DFT results

crystal & case & theory & lowest Wiberg bond order from V to the ligand's O & highest Wiberg bond order from V to the ligand's O & Wiberg bond order from V to the ligand's OH & V–oxo bond order (Wiberg) & minimum V–water Wiberg bond order & highest WBI among the V–H2O bonds \\
\hline
[VO(H2O2)(O2)(H2O)3]⁺ dissolved in water & distorted pentagonal bipyramidal, singlet, ligand bound by 2 O and 1 OH, protonated at O and coordinated O; ligand, in any protonation state: peroxide & ωB97M-V/SMD//B3LYP-D4 with no outer waters & 0.81 & 0.82 & 0.22 & 2.10 & 0.19 & 0.35 \\